Computed values

YPd2Al3 [P6/mmm], Ni substituting for Al, 1 in 18 / vdW-DF3-opt2 / average DOS within approximately ±0.4 eV of the Fermi level: 0.467 states/eV per atom
SnTiSe₄ [P3̄m1, trigonal], point defect Hf_Sn, site fraction 1/8 / PET-OMat-S (machine-learned potential) (remark: doubtful: it includes the strain energy of another functional's geometry) / energy of substitution: -2.64 eV
MoTi₂Ge₂ [P4/mbm, tetragonal] / r2SCAN / a-axis length: 6.638 Å / c-axis lattice parameter: 3.532 Å / D_calc: 7.191 g/cm³ / average nearest-neighbor distance: 2.536 Å / shortest interatomic distance: 2.489 Å
WRu6Al5 [Cmmm] / MACE-MPA-0 (machine-learned potential) / volume per atom: 13.9 Å^3/atom
Ti3CuAl2 [P2/m], neutral Al-on-Cu antisite, 24-atom cell, from the pure elements / LDA (remark: doubtful: it includes the strain energy of another functional's geometry) / defect formation energy: -0.87 eV
BiPbFr [Imm2, orthorhombic] / PET-MAD-S 1.6 (machine-learned potential) (remark: doubtful: it relaxed to a cell whose proportions differ from the given one's by over 8%) / volume per atom: 44.3 Å^3/atom
Mo₂UO₆ [C2/m, monoclinic] / HSE06 / largest on-site spin moment: 1.678 Bohr magnetons
V13Pd3 [Amm2], neutral V vacancy (site 1 of 7), 32-atom cell / r2SCAN / largest atomic shift in the host crystal: 0.103 Å
Ni₇MnMg₄ [P2/m, monoclinic], pair in the far arrangement / MS1 / average DOS within approximately ±0.4 eV of the Fermi level: 0.687 states/eV per atom / largest on-site spin moment: 3.538 Bohr magnetons
HgMg₃Se₄ [P4̄3m, cubic], point defect Sb_Se, site fraction 1/16 / r²SCAN+rVV10 / total spin magnetic moment of the cell: 1 Bohr magnetons / largest on-site spin moment: 0.287 Bohr magnetons
NbTi₂Si₂ [P4/mbm, tetragonal], point defect V_Nb⁰, 30-atom cell, μi = μi(pure element) / LDA (remark: doubtful: it includes the strain energy of another functional's geometry) / defect formation energy: 3.69 eV
CuSc₅Se₂S₆ [R3m, rhombohedral] / LDA / calculated energy gap: 1.02 eV
SnGe₂Te₃ [P3m1, trigonal], point defect Oᵢ⁰, 24-atom cell, μi = μi(pure element) / HSE06 (remark: doubtful: it includes the strain energy of another functional's geometry) / defect formation energy: -0.27 eV
ScBiGa4Al2N8 [Pm] / PBEsol / absorption edge at α = 10 μm⁻¹: 1.721 eV / optical reflectance for 589 nm light: 22.06 % / refractive index at 589 nm: 2.639 / absorption index k at 589 nm: 0.549 / refractive index at 193 nm: 2.003 / absorption index k at 193 nm: 1.925
AlB₄N₅ [I4̄, tetragonal], point defect V_N⁰ (3-fold site), calculated in a cell of 30 atoms / HSE06 / calculated width of the largest electronic gap close to EF: 2.121 eV / calculated energy gap between occupied and unoccupied states: 1.641 eV / total spin magnetic moment of the cell: 1 Bohr magnetons / largest on-site spin moment: 0.231 Bohr magnetons
Hg3SSe2 [Cc], In substituting for Hg (site 3 of 3), 1 in 18 / r2SCAN / a-axis length: 7.485 Å / lattice parameter b: 12.97 Å / c-axis lattice parameter: 7.486 Å / mean dopant–neighbour distance over the 4 closest atoms: 2.597 Å / change in average atomic volume: 0.806 %
GaFe₅ [C2/m, monoclinic], point defect In_Ga, site fraction 1/4 / N12 / average DOS within approximately ±0.4 eV of the Fermi level: 0.890 states/eV per atom / spin polarization around the Fermi energy: -31.29 % / total spin magnetic moment of the cell: 45.68 Bohr magnetons / largest on-site spin moment: 2.435 Bohr magnetons
hexagonal GeO₂, point defect Cd_Ge, doped with 16.7% cadmium / HSE06 / calculated width of the largest electronic gap close to EF: 2.198 eV / calculated energy gap between occupied and unoccupied states: 1.863 eV / total spin magnetic moment of the cell: 2 Bohr magnetons / largest on-site spin moment: 0.504 Bohr magnetons; vs experiment: undoped GeO2 (hexagonal, quartz type, P3121): band gap = 6.6 eV
TiCo2Pt [P4/mmm] / PBEsol+DMFT / highest long-lived on-site d-electron moment in the paramagnetic (PM) phase: 0.322 Bohr magnetons / largest instantaneous d-shell magnetic moment: 1.595 Bohr magnetons
Pt₃YAs (1 0 0) [I4mm, tetragonal], slab thickness = 8.0 Å / HSE06 / calculated energy gap: 0.00 eV
InSb3Te6 [Pm] / LDA / volume per atom: 31.0 Å^3/atom
CuCs₂BrCl₆ (1 0 0) [I4/mmm, tetragonal], slab thickness = 3.7 Å / PBEsol / conduction band minimum below the vacuum level: 5.95 eV
CaAg2GaS4 [I-42m], (100) surface, 16.9 Å film / PBEsol / work function Φ: 6.17 eV
Ni₂Co₇Ir (1 0 0) [C2/m, monoclinic], slab thickness = 12.5 Å / PET-OMat-S (machine-learned potential) / surface formation energy: 2.52 J/m2
MnTl₂NaCl₆ [I4/m, tetragonal] / PBEsol+DMFT / highest long-lived on-site d-electron moment in the paramagnetic (PM) phase: 4.040 Bohr magnetons / largest instantaneous d-shell magnetic moment: 4.125 Bohr magnetons
PtV₂ (0 0 1) [I4/mmm, tetragonal], slab thickness = 11.8 Å / r2SCAN / average DOS within approximately ±0.2 eV of the Fermi level: 1.373 states/eV per atom
Na₃TeH [P6₃/mmc, hexagonal] / PBEsol / calculated width of the largest electronic gap close to EF: 2.481 eV / calculated energy gap between occupied and unoccupied states: 2.481 eV
Ga₂Te₅ [Cmc2₁, orthorhombic] / r²SCAN+D3(BJ) / formation energy from the elements: -0.28 eV per atom
Ru₆Ta₅Zr (0 0 1) [P2/m, monoclinic], slab thickness = 13.6 Å / HSE06 (remark: doubtful: it includes the strain energy of another functional's geometry) / surface formation energy: 2.39 J/m2
TaIrSi [F-43m], Ge substituting for Si, 1 in 16 / HSEsol / calculated width of the largest electronic gap close to EF: 1.392 eV / calculated energy gap between occupied and unoccupied states: 1.392 eV
Pt2ZnGa2 [P4/mbm], (100) surface, 13.9 Å film / HISS / work function Φ: 5.03 eV
YSc2Hf3Ir6 [Immm] / r²SCAN+SOC / formation energy from the elements: -0.99 eV per atom